When N on O's site next to Sc on Hf's site in monoclinic HfO2 (P21/c) (charge -1, spin 1/2, on the O site with 4 Hf at a mean 2.20 Å, about C1 symmetry, nucleus: Hf with 6 O at 2.08 to 2.24 Å and 1 N at 2.19 Å, 2.19 Å from the atom with the most spin) is calculated with DD-PBE0 on HSE06 geometries (remark: this charge is never the stable one; the isotropic part lacks core polarization), the isotropic ¹⁷⁷Hf hyperfine coupling a is -18.3 MHz and the axial ¹⁷⁷Hf hyperfine coupling b (A∥ = a + 2b) is -0.84 MHz.
When an N atom (in NH2; bonded to 2 H, and to 2 Co of the surface) of the adsorbed product of the step NH3 → NH2* + H* (NH3 dissociates at a bond to H) on bare Co(0001) (coverage 1.19 per nm²) is calculated with RPBE ΔSCF on r2SCAN+rVV10 geometries (remark: the product may have lower forms), the core-level N 1s binding energy (from the Fermi level, calibrated to one measured line) is 397.73 eV.
When the V_Al–Ar complex in cubic cobalt aluminide (CoAl) (Pm-3m) (8 Co and 6 Al around the argon atom) is calculated with r2SCAN meta-GGA (remark: run without spin, though r2SCAN would give the crystal moments), the Bader charge of Ar is -0.26 e and the Bader volume of Ar is 13.2 Å³.
When splitting of CCH2CCHCHCC* into co-products CCHCHCC* and CH2C* on the (100) face of iridium is calculated with RPBE//rev-vdW-DF2 (remark: not checked against measurements), the reaction energy (each species adsorbed separately) is 0.22 eV.
We ran r2SCAN meta-GGA on chromium at the (11-24)[1-100] symmetric tilt grain boundary in hcp ruthenium (Ru substitutional site, 1.8 Å off the boundary plane, 1 solute/0.65 nm²) (remark: this method missed its lab check) and found that its segregation energy from a substitutional site in bulk Ru (negative if bound) is -0.03 eV.
When the point defect Se_O in baddeleyite (zirconia) (O site with 3 Zr ligands, mean bond length 2.09 Å, net spin moment 0 μB when the charge is +8 and 1 μB when it is +7) is calculated with HISS (remark: it has rearranged away from the named sites; one charge is never the lowest (negative U); an unsure charge correction; such values missed their lab check), the vertical emission energy if radiative (electron capture at charge +8) is 2.01 eV.
We ran r2SCAN with semicore states on an O atom (bonded to 1 Ga and 2 Zn at 1.85 to 1.99 Å) in amorphous GaZnO_x (Ga/Zn = 2/1) (defect-free quenched configuration #8) (remark: such values missed their lab check; a learned potential made the glass) and found that its quadrupole coupling C_Q of ¹⁷O is -3.35 MHz.
We ran HSE06 hybrid DFT on interstitial O near the SiO2/4H-SiC interfaces on both polar faces (3.9 Å into the amorphous SiO2 from interface 2, the C face, (000-1), of 4H-SiC against SiO2, bonded to 2 Si at charge 0, bonded to 2 Si at charge -2, Fermi level at the VBM of 4H-SiC, against O2 molecules) (remark: one site in one model; includes a wider rearrangement of the stack; its rebonding leaves an atom further out short of a bond; the defect moves or rebonds away from this site; not converged with the cell's size; its depth differs with its charge; not checked against measurements) and found that its formation energy (charge -2) is 2.57 eV.
When the point defect O_i in β-gallium oxide (C2/m) (spin-polarized, total moment 0 μB at charge state 0 and 1 μB at charge state -1, not the lowest-energy structure but a metastable one at charge state 0) is calculated with HISS (remark: a lower electronic state was found; one charge is never the lowest (negative U); one vibration describes it poorly; the host also self-traps holes; from an extrapolated curve; such barriers missed their lab check, and real ones can be far lower), the Marcus capture barrier (hole capture at charge -1) is 0.00 eV.
We ran PBEsol ΔSCF on r2SCAN+rVV10 geometries on a Cl atom (bonded to Nb; one of 5 alike) of intact adsorbed NbCl5 on a-Al2O3 (7.2 OH/nm²) (surface coverage 0.90 nm⁻²) (remark: not checked against measurements; one small patch, and a learned potential made the glass; the surface is metastable, as it has a lower form) and found that its core-level Cl 2p3/2 binding-energy shift (relative to Cl bonded to Nb in gaseous NbCl5, a mean over 5 such atoms) is -1.83 eV.
When a shorted capacitor of polar (Pca21) Hf0.5Zr0.5O2 (111) between Pt(111) electrodes (6 cation planes thick, ordered alloy, fcc Pt strained to fit the film, abrupt single-domain model, polarization counted from cubic fluorite, with 1/2 O removed for each outermost cation at its top interface, polarized toward the top interface) is calculated with r2SCAN+rVV10 (remark: not checked against measurements; an electrode reconstructed; an electrode reconstructed in the reference capacitor; includes any change in the interface's reconstruction), the energy change from the stoichiometric interface (relative to O2 at 0 K, uncorrected) is 2.72 eV per O removed.
We ran LAK ΔSCF on r2SCAN geometries on a hydroxyl's O at interstitial H (charge -1; with two electrons trapped on metals) in amorphous In-Ga oxide (In:Ga = 1:1) (remark: a learned potential made the glass; without the cell's charged background, about 0.2 eV higher per unit of positive charge; some sites may ionize in a larger cell; some sites aren't minima in HSE06; most sites include a lasting rearrangement of the glass; most sites are probably less stable than at charge +1) and found that its core-level O 1s binding-energy shift (relative to its element's mean in the defect-free film, mean over the 7 sites where it's bonded to 1 In and 1 Ga) is 1.00 eV.